DFT results

Task: estimate the r2SCAN+rVV10 shifted to the HSE06 gap result for monoclinic C6H6ClNO2S [Cc, #9].
Answer: threshold energy for direct absorption of 1 per micrometer 5.02 eV, computed offset of the absorption onset above the band gap 0.01 eV, threshold energy for direct absorption of 10 per micrometer 5.07 eV, absorption coefficient at 589 nm from direct transitions 0.00 per μm and ideal PCE at 0.5 μm absorber thickness (direct transitions only) 0.0 %

Q: What does DFT (r2SCAN) give for monoclinic AgGe2Sr2 [C2/m, #12]?
A: The electronic density of states at the Fermi level N(E_F) is 0.41 per eV per atom.

Task: estimate the r2SCAN+rVV10 result for tetragonal GaInMgSe4 [I-4, #82].
Answer: E_hull 6 meV/atom, atomisation energy per atom 3.53 eV/atom and density ρ 4.72 g/cm³

Task: estimate the r2SCAN shifted to the HSE06 gap result for monoclinic CuF6KSc [C2, #5].
Answer: threshold energy for direct absorption of 1 per micrometer 4.96 eV, computed offset of the absorption onset above the band gap 0.05 eV, threshold energy for direct absorption of 10 per micrometer 7.66 eV, absorption coefficient at 589 nm from direct transitions 0.00 per μm and ideal PCE at 0.5 μm absorber thickness (direct transitions only) 0.0 %

Q: What does r2SCAN+rVV10 give for orthorhombic CdGeSe4Sr [Ama2, #40]?
A: The electron occupation of the 4d subshell per cadmium atom is 10, the barycentre of the filled part of the Cd 4d band referenced to the valence band edge E_v is -7.93 eV, the electron occupation of the 4s subshell per germanium atom is 1.3, the barycentre of the filled part of the Ge 4s band referenced to the valence band edge E_v is -9.37 eV, the electron occupation of the 4p subshell per germanium atom is 2.3 and the electron occupation of the 4p subshell per selenium atom is 4.8.

Task: estimate the r2SCAN+rVV10 result for FrAgPaS3 [Cmcm].
Answer: electron band mass 8.00 mₑ

Q: What does r2SCAN+rVV10 give for K2Zn2BiAs [P-6m2]?
A: The average Bader charge of K is 0.77 e, the average Bader charge of Zn is 0.23 e, the average Bader charge of Bi is -0.86 e and the average Bader charge of As is -1.14 e.

Q: What does DFT (r2SCAN) give for tetragonal PtTa5W4 [P4/mmm, #123]?
A: The bandgap calculated with spin–orbit coupling (SOC) is 0.00 eV.